formula & case & functional & remark & preferred charge state for a Fermi level at the valence band top of amorphous La$_2$O$_3$ [e] & defect charge state with the Fermi level at the conduction band edge of amorphous La$_2$O$_3$ [e] \\
\hline
V_O defect in the interface region of a-La$_2$O$_3$ on a-HfO$_2$ & z = 3.2 Å into a-HfO$_2$ (z = 0 at interface 2), bonding neighbors: 3 Hf & HSE06 & one site in one model; shallow levels aren't counted; a lower structure may be missing & 2 & -2 \\